DFT results

amorphous Ta$_2$O$_5$ surface at a coverage of 4.7 OH per nm², Al atom (in AlCl2; bonded to 2 Cl, and to 3 O of the surface) of the adsorbed product of the step O-H* + AlCl3 → O-AlCl2* + HCl, adsorbate coverage of 0.79 per nm²
functional: r2SCAN+rVV10
remark: one small patch, and a learned potential made the glass; the surface is metastable, as it has a lower form; the product may have lower forms
min. Al-Cl bond distance: 2.16 angstrom
longest Al–Cl bond: 2.18 angstrom
distance from Al to the nearest surface O atom: 1.87 angstrom
Al-O bond length to surface (max): 1.90 angstrom
height above the topmost non-hydrogen atom of the adsorbate-free surface: -0.1 angstrom